DFT results

formula  space group  theory  result
Y<sub>2</sub>AlSi  P2<sub>1</sub>/m  DFT (r2SCAN)  electrons per atom (filled shells, Y 4d) 2.1; band centre from the Fermi level (filled shells, Y 4d) -1.66 eV; electrons per atom (filled shells, Al 3p) 2.3; band centre from the Fermi level (filled shells, Al 3p) -2.15 eV; electrons per atom (filled shells, Si 3p) 3.1; band centre from the Fermi level (filled shells, Si 3p) -2.53 eV
Nb<sub>3</sub>V<sub>3</sub>Sb<sub>2</sub>  R32  DFT (r2SCAN)  electrons per atom (filled shells, Nb 4d) 4.5; band centre from the Fermi level (filled shells, Nb 4d) -2.00 eV; electrons per atom (filled shells, V 3d) 4.0; band centre from the Fermi level (filled shells, V 3d) -1.38 eV; electrons per atom (filled shells, Sb 5s) 1.4; band centre from the Fermi level (filled shells, Sb 5s) -10.73 eV